Simulation summary

reaction ScCl3* + SiH3* → ScCl2* + SiH3Cl* on Sc/Si-terminated ScSi(010) (axes c < a < b) | r2SCAN+rVV10//rev-vdW-DF2 (remark: this method puts whole depositions too far uphill) | ΔE_rxn (species adsorbed separately) 2.17 eV
CH3OH on Ru(10-15) with 1.2 dmpd nm⁻² preadsorbed, 1.69 nm² cell, dmpd: 2,4-dimethylpentadienyl | RPBE//rev-vdW-DF2 (remark: the same calculation in rev-vdW-DF2 missed its lab check on clean surfaces; the clean surface's cell may differ in width) | ΔE_ads relative to the clean surface (positive = weaker adsorption) 0.08 eV
(100)-oriented Si0.5Ge0.5 with a bare surface (tilted dimers, p(2×2) superstructure), surface Ge atom (bonded to 2 Si and Ge, and to Al of the adsorbate; 0.3 Å below the adsorbate-free surface's top heavy atom) beside intact adsorbed AlMe2Cl, coverage = 0.82/nm2 | HSE06 ΔSCF on r2SCAN+rVV10 geometries (remark: its lab check passed, but had no case like this; one random arrangement of the alloy; a 3p hole stands in for the 3d one; at best metastable, as a reacted form is lower) | Ge 3d5/2 core-level binding energy (CLBE, from the surface's pre-adsorption vacuum level, aligned to one measured peak) 33.75 eV | ΔBE(Ge 3d5/2) vs. the substrate peak -0.19 eV
reactant complex of the gas-phase protolysis Rh(CH2CHCHCH2)Cp + CH3C(O)OH → Rh(CH2CHCHCH2)(CH3C(O)O) + CpH, singlet state | PBE0-D3(BJ)//ωB97X-D3(BJ) (remark: not checked against measurements) | H − H(separated reactants) at 298 K -33.3 kJ mol⁻¹
adsorbate-free Ge(100) reconstructed p(2×2) with buckled dimers, reaction AlCl3 → AlCl2* + Cl* (dissociative adsorption), periodic surface cell, 1.28 nm² | HSE06-D3(BJ)//r2SCAN+rVV10 (remark: not checked against measurements) | energy of adsorption before reaction, with negative values for bound states -1.95 eV | reaction energy from separated reactants to product -1.51 eV | energy of reaction from isolated reactants to product, at the best site identified -1.57 eV
amorphous GaZnO_x (Ga/Zn = 1/5), Ga atom (bonded to 4 O at 1.84 to 1.89 Å), pristine, quenched model 4 | LAK on r2SCAN geometries (remark: such values missed their lab check; a learned potential made the glass) | C_Q (e²qQ/h) of ⁷¹Ga 11.1 MHz
aminated monoclinic HfO2(001), with 3.8 bridging NH2 and 3.8 bridging OH per nm², then modified (added HF: 0.9 per nm²), recoil ejection of F from the surface, one trajectory with 10.18 eV imparted along the outward normal to F lying 1.60 Å below the uppermost atom and held to the surface by 2 F-Hf bonds, 1.06 nm² surface cell at 0 K | r2SCAN molecular dynamics (remark: the fragment may still share charge with the slab where its flight was stopped) | atomic-sphere magnetic moment of the F at t = 5.38 fs 0.00 Bohr magnetons | atomic-sphere magnetic moment of the F at t = 11.12 fs 0.00 Bohr magnetons | atomic-sphere magnetic moment of the F at t = 16.24 fs 0.00 Bohr magnetons | atomic-sphere magnetic moment of the F at t = 22.74 fs 0.00 Bohr magnetons | atomic-sphere magnetic moment of the F at t = 28.41 fs 0.00 Bohr magnetons | atomic-sphere magnetic moment of the F at t = 35.51 fs 0.00 Bohr magnetons
zinc blende AlN with C on 4.17% of the anion sites and O on 4.17% of the anion sites, σ = 0, Al48C2N44O2 supercell | r2SCAN+rVV10 (remark: not checked against measurements) | energy relative to the wurtzite phase 48.5 meV per formula unit
decomposition of adsorbed Ir(CH2CHCH2)(CO)3 to adsorbed Ir(CO)3 and adsorbed CH2CHCH2 on Ir(211) with 7.7 preadsorbed O atoms per nm², cell cross-section 1.82 nm^2 | harmonic transition-state theory on optB88-vdW//rev-vdW-DF2 (remark: the same calculation in rev-vdW-DF2 missed its lab check on clean surfaces' barriers; an adsorbed state may be short-lived; it may split as it lands; the barrier may be too high, as the path starts above the reactants' lowest state; a lower path may have been missed; may be too fast, as any rise to the separated fragments isn't counted) | log10(k_f/s⁻¹) at 200 °C 0.9 | log10(k_f/s⁻¹) at 300 °C 3.0 | log10(k_f/s⁻¹) at 400 °C 4.4
diamond cubic silicon, substitutional tin paired with cobalt at an interstitial site, charge +1, spin 1, about C2v symmetry, nucleus: Si with 4 Si at 2.35 to 2.39 Å and 1 Co at 2.76 Å, 2.76 Å from the atom with the most spin, mean of 4 alike | HSE06 | spin-up minus spin-down electron count in the atom's Voronoi cell -0.006 electrons | s-orbital spin population in the atom's PAW sphere 0.002 electrons | p-orbital spin population in the atom's PAW sphere -0.005 electrons | d-projected spin magnetization within the atom's PAW sphere 0.002 electrons
4H-SiC(000-1):H (one H per top C atom) following adsorption of 2.0 H per square nanometre, removal of one surface atom as SiH4(g), 0.98 nm^2 surface supercell | RPBE//r2SCAN+rVV10 (remark: not checked against measurements; a rebuilt layer, which a real surface needn't reach; an upper bound; on the hexagonally stacked one of this polytype's two terraces) | E_removal (easiest site found, any ligands from the surface) 4.40 eV
clean θ-TaN(0001) slab terminated in Ta, ordered monolayer of the phosphonic acid C12H27O3P (R-PO(OH)2 → RPO3H* + ½ H2, R = dodecyl), areal density 3.36 nm⁻², 1-molecule supercell | BEEF-vdW on rev-vdW-DF2 geometries (remark: this kind of calculation missed its lab check; such changes were mostly too negative; a packing that reacted further is lower, so the layer may not last) | work-function modification Δϕ due to the coating -2.93 eV